Simulation summary

HSE06 predicts that orthorhombic WSnO4 (+1% biaxial strain in the (001) plane) has a longest Sn bond length in the first coordination shell of 2.392 Å and a strain perpendicular to the (001) plane of -0.725 %.
r²SCAN gives PbSnSSe [P2/m] (-1% uniaxial strain along [100]) a longest Sn bond length in the first coordination shell of 2.967 Å and a mean transverse strain ε_trans of 0.344 %.
r2SCAN+D3(BJ) gives Sb2SnSe5 [P1] (-2.4% biaxial strain in the (001) plane) a longest Sn bond length in the first coordination shell of 2.564 Å and a strain perpendicular to the (001) plane of 1.891 %.
r²SCAN gives Cu2CdSnS2Te2 [Fmm2] (at 0.5 GPa) a longest Sn bond length in the first coordination shell of 2.739 Å and a relative volume variation of -0.851 %.
r²SCAN predicts that η-AuSn4 [Ccce] (+0.8% uniaxial strain along [100]) has a longest Sn bond length in the first coordination shell of 3.070 Å and a mean transverse strain ε_trans of -0.273 %.
r²SCAN gives NaAlSnTeSe3 [P1] (at 6 GPa) a longest Sn bond length in the first coordination shell of 2.692 Å and a relative volume variation of -19.80 %.
r²SCAN gives HfSnO4 (hafnium tin oxide) [Cmmm] (-3% biaxial strain in the (001) plane) a longest Sn bond length in the first coordination shell of 2.074 Å and a strain perpendicular to the (001) plane of 2.190 %.